Q: What does DFT (PBEsol) give for YGa2AlN4 in Pm (remark: doubtful: it includes the strain energy of another functional's geometry)?
A: The formation energy per atom is -0.91 eV per atom.

Task: estimate the vdW-DF-cx result for Cs4ZnHgCl8 in Pm.
Answer: formation energy per atom -1.92 eV per atom